When Ta2NbC3 [P-3m1] is calculated with DFT-PBE, the DOS near E_F (about ±0.2 eV) is 0.330 states/eV per atom.